{"formula": "amorphous GaZnO_x (Ga/Zn = 1/2)", "case": "Zn atom (bonded to 4 O; 2.51 Å from the defect) at interstitial H (charge +1; as a hydroxyl; nearest metals Zn at 2.5 Å, Zn at 2.5 Å, Zn at 2.5 Å, Zn at 2.9 Å and Ga at 2.9 Å)", "xc": "r2SCAN", "remark": "not checked against measurements; a learned potential made the glass; without the cell's charged background, about 0.2 eV higher per unit of positive charge; with the core hole its sign may differ", "initial-state Zn 1s core-level binding energy shift relative to the Zn average in the defect-free film [eV]": 0.32, "initial-state Zn 1s core-level binding energy shift relative to the same atom in the defect-free structure [eV]": 0.11}
{"formula": "SiCl₃ on the (110) surface of molybdenum", "xc": "r2SCAN+rVV10//rev-vdW-DF2", "remark": "the same calculation in rev-vdW-DF2 missed its lab check; some starts fell apart, so it may be short-lived", "formation energy w.r.t. HCl(g) + SiH₄(g) + H₂(g) [eV]": -4.69}